rock-salt GaAs (Fm-3m) | GFN1-xTB (tight binding) | shear modulus (VRH average): 21.48 GPa | VRH Young's modulus: 58.30 GPa | total energy per atom referenced to the zinc-blende (B3) structure: 213.9 meV/atom; vs experimental value: GaAs (F-43m): shear modulus 46.6 GPa; GaAs (zincblende, F-43m): Young's modulus 120.4 GPa (isotropic polycrystal average)
Hg5S4Se (R3m) | Stillinger-Weber (force field) | shear modulus (VRH average): 22.98 GPa | VRH Young's modulus: 61.64 GPa | elastic stiffness c11: 97.40 GPa | elastic stiffness c12: 51.00 GPa | elastic stiffness c13: 46.10 GPa | elastic stiffness c33: 101.7 GPa